Calculated properties

2-dimethylaminoethanol adsorbed on α-cristobalite SiO2(101) with 4.9 single silanols per nm², coverage 0.61 per nm², intact by HSE06-D3//r²SCAN+rVV10 (remark: the same calculation in r2SCAN+rVV10 missed its lab check) → energy of adsorption, negative when adsorption is favorable -1.21 eV
NEt3 adsorbed on Ru(0001), with a quarter layer of O in hcp hollows (2×2), coverage 0.99 per nm², intact by vdW-DF2 (remark: not checked against measurements) → energy of adsorption, negative when adsorption is favorable -0.82 eV
MoH2Cp2 adsorbed on Mo(111) by r²SCAN+rVV10//rev-vdW-DF2 (remark: the same calculation in rev-vdW-DF2 missed its lab check; some starts fell apart, so it may be short-lived) → E$_{ad}$ (negative = bound) -4.16 eV, formation energy referenced to solid Mo and gas-phase CH$_4$ and H$_2$ 9.02 eV
B$_2$H$_6$ on a-Si$_3$N$_4$ with 4.3 NH$_2$ and 4.3 NH per nm², coverage 0.86 per nm², intact by rev-vdW-DF2//r²SCAN+rVV10 (remark: not checked against measurements; one small patch, and a learned potential made the glass; the surface is metastable, as it has a lower form; at best metastable, as a reacted form is lower in r2SCAN+rVV10) → energy of adsorption, negative when adsorption is favorable -0.37 eV